Simulation summary

LaAuAsO in #129 was studied in HSE06 hybrid DFT, where its calculated bandgap energy equals 0.00 eV.
C15H12BrNO in #4 was studied in r2SCAN+rVV10, where its calculated bandgap energy equals 2.00 eV.